Calculated properties

clean (110) facet of Mo, reaction Mo-[C5H13O2Si]* + MoO2Cl2 → Mo-MoOCl2(O[C5H13O2Si])* at a full inhibitor layer of trimethoxy(propyl)silane (bound by Si(nPr)(OMe)3 → SiC5H13O2* + CH2O* + ½ H2; 2.0 per nm²), 1.54 nm² cell, gas at 10 Pa
functional: transition-state theory on rev-vdW-DF2//r2SCAN+rVV10
remark: not checked against measurements; from a constrained structure, not a true saddle; the adsorbed precursor is ionized, so this holds only at about one per cell; the top may be a constrained point on the way into the layer; with estimated vibrations
log k (base 10, k in s⁻¹) for the surface reaction from the adsorbed state at 400 °C: 8.4

non-crystalline SiO₂ with 4.1 surface OH groups per square nanometer, reaction [C5H13O2Si]* + Ru(chd)(CO)3 → [C5H13O2Si]Ru(chd)(CO)2* + CO (Ru(chd)(CO)3 = tricarbonyl(1,3-cyclohexadiene)ruthenium) at a full inhibitor layer of trimethoxy(propyl)silane (bound by Si(nPr)(OMe)3 + H* → SiC5H13O2* + CH4O; 2.8 per nm²), less one molecule per cell,, 1.45 nm² cell, gas at 10 Pa
functional: transition-state theory on HSE06-D3(BJ)//r2SCAN+rVV10
remark: not checked against measurements; an unconfirmed saddle; one patch of a glass that a learned potential made; the slab has a lower form; with estimated vibrations
log k (base 10, k in s⁻¹) for the surface reaction from the adsorbed state at 250 °C: -5.8

non-crystalline Al₂O₃ with 7.2 surface OH groups per square nanometer, reaction O-H* + WF6 → O-WF5* + HF at a full inhibitor layer of aniline (bound by aniline + OH* → C6H6N* + H2O; 4.5 per nm²), 1.11 nm² cell, gas at 10 Pa
functional: transition-state theory on HSE06-D3(BJ)//r2SCAN+rVV10
remark: not checked against measurements; a higher saddle may lie on the way; an unconfirmed saddle; one patch of a glass that a learned potential made; the slab has a lower form; with estimated vibrations
log k (base 10, k in s⁻¹) for the surface reaction from the adsorbed state at 400 °C: -9.0

non-crystalline TiO₂ with 4.1 surface OH groups per square nanometer, reaction O-[C4H12NSi]* + TiCl4 → O-TiCl3* + [C4H12NSi]Cl* at a full inhibitor layer of bis(dimethylamino)dimethylsilane (bound by SiMe2(NMe2)2 + H* → SiC4H12N* + C2H7N; 2.0 per nm²), 1.46 nm² cell, gas at 10 Pa
functional: transition-state theory on optB88-vdW//r2SCAN+rVV10
remark: not checked against measurements; one patch of a glass that a learned potential made; with estimated vibrations
log k (base 10, k in s⁻¹) for the surface reaction from the adsorbed state at 250 °C: 2.5